1. Na3LiI4 [Cmmm], Zn substituting for Na (site 2 of 2), 1 in 12: PBEsol net spin moment of the cell 1 μB, largest spin moment on one atom 0.457 μB
2. cubic zinc telluride (ZnTe) [F-43m, cubic], Hf_Zn center, 25% Hf: r²SCAN net spin moment of the cell 1.906 μB, largest spin moment on one atom 0.977 μB
3. rhombohedral Mg12CSe11 [R3, rhombohedral], far pair: optB88-vdW net spin moment of the cell 4 μB, largest spin moment on one atom 1.257 μB
4. wurtzite-stannite Cu2CdSiSe4, Nb_Cd center, 1 in 4: PBEsol net spin moment of the cell 1 μB, largest spin moment on one atom 0.637 μB
5. orthorhombic Ga4Al3As7 [Imm2, orthorhombic], Al_i^{×} center, 28-atom cell: MS1 (remark: doubtful) net spin moment of the cell 0.375 μB, largest spin moment on one atom 0.050 μB
6. InGa3Al2N6 [P3m1], neutral N vacancy (site 4 of 6), 36-atom cell: LDA (remark: doubtful) net spin moment of the cell 0.000 μB, largest spin moment on one atom 0.000 μB
7. trigonal CaZn2O3 [P3m1, trigonal], Fe_Zn center (site 2 of 2), 1 in 8: PBEsol (remark: doubtful: the moment doesn't fit the electron count, so bands are partly filled on this k-mesh) net spin moment of the cell 4.375 μB, largest spin moment on one atom 3.600 μB
8. monoclinic YTiSi2O7 [C2, monoclinic], Va_Si^{×} center, 33-atom cell: HLE17 net spin moment of the cell 1 μB, largest spin moment on one atom 0.681 μB
9. hexagonal Ni3In [P6_3/mmc, hexagonal], Bi_Ni center, 1 in 18: PBEsol net spin moment of the cell 0.000 μB, largest spin moment on one atom 0.000 μB
10. tetragonal Ca2TeF2 [I4/mmm, tetragonal], La_Ca center, 1 in 10: PBEsol net spin moment of the cell 1 μB, largest spin moment on one atom 0.167 μB
11. triclinic Ba2Se3S [P1, triclinic], As_Se center (site 2 of 3), 1 in 18: WC net spin moment of the cell 1 μB, largest spin moment on one atom 0.414 μB
12. tetragonal Fe2GaSi [P4/mmm, tetragonal], N_i^{×} center, 32-atom cell: r²SCAN (remark: doubtful) net spin moment of the cell 0.143 μB